Calculated properties

When C10H10K2O8S2 (space group P21/c) is calculated with r²SCAN+rVV10, the E(VB) − E(VB−1) is 0.07 eV.
When CrTiBr6 (space group C2/c) is calculated with r²SCAN+U+rVV10, the mean atomic spin moment of chromium including its induced spin density is 3 Bohr magnetons and the mean atomic spin moment of titanium including its induced spin density is 1 Bohr magnetons.
We ran r²SCAN on La3Pt6Ga2 (space group Im-3m) and found that its La atomic magnetic moment μ(La) is 0.06 Bohr magnetons and its Ga atomic magnetic moment μ(Ga) is 0.04 Bohr magnetons.
We ran r²SCAN on Ca3Pt2P3 (space group Cmcm) and found that its mean Bader effective charge Q_B of Ca is 1.44 e, its mean Bader effective charge Q_B of Pt is -0.99 e and its mean Bader effective charge Q_B of P is -0.77 e.
We ran r²SCAN+rVV10 on C10H6N4O5Zn (space group P-1) and found that its slope of E_g versus pressure is -26.5 meV/GPa, its calculated dE_g/d ln V is 0.59 eV, its calculated hydrostatic deformation potential of the lowest direct gap (dE/d ln V) is 0.59 eV and its bulk modulus −V(∂P/∂V) is 22.4 GPa.
When ErCr4Al8 (space group I4/mmm) is calculated with r²SCAN, the Cr–Cr nearest-neighbor distance is 2.59 Å, the first-neighbor distance r(Cr–Al) is 2.60 Å, the Al–Al nearest-neighbor distance is 2.73 Å and the first-neighbor distance r(Er–Al) is 3.13 Å.
We ran r²SCAN on Ca6Pt3Ag (space group P21/m) and found that its N(E_F) with SOC is 0.47 per eV per atom.
We ran r²SCAN on LaNiGa (space group Pnma) and found that its ρλ along the worst axis is 27.4 ×10⁻¹⁶ Ω m².
When MnNi4Zn (space group C2/m) is calculated with r²SCAN, the volume per atom is 11.4 Å³ per atom.
We ran HSE on NaMnVO4 (space group Pnma) and found that its magnitude of the largest Mn magnetic moment within atomic spheres is 4.16 Bohr magnetons.
We ran r²SCAN+rVV10 on PbRuF7 (space group P-1) and found that its net magnetic moment μ is 0.00 μB per atom.
When Sc2Ni3Sn2 (space group R3m) is calculated with r²SCAN, the bulk modulus K is 121 GPa.
We ran r²SCAN on Zr3Ti2Cu3 (space group Immm) and found that its net magnetic moment μ is 0.06 μB per atom.
When Sm2Co15Ga2 (space group R-3m) is calculated with r²SCAN, the Co–Co nearest-neighbor distance is 2.38 Å, the first-neighbor distance r(Co–Ga) is 2.53 Å and the first-neighbor distance r(Sm–Co) is 2.89 Å.
When ordered Mg0.5Zn0.5TiPt2 (space group R-3m) is calculated with r²SCAN, the principal EFG component V_zz at the Mg site is -0.06 ×10²¹ V/m², the EFG asymmetry parameter η at the Mg site is 0.00, the unsigned quadrupole coupling constant (QCC) of Mg is 0.284 MHz, the highest ν_NQR(Mg) is 0.085 MHz, the principal EFG component V_zz at the Ti site is 0.30 ×10²¹ V/m² and the EFG asymmetry parameter η at the Ti site is 0.00.
We ran r²SCAN on Ca2LuSbO6 (space group R-3) and found that its elastic stiffness constant C11 is 288 GPa, its elastic stiffness constant C12 is 115 GPa, its elastic stiffness constant C13 is 81.5 GPa, its elastic stiffness constant C33 is 224 GPa, its elastic stiffness constant C44 is 76.7 GPa and its elastic stiffness constant C14 is -14.8 GPa.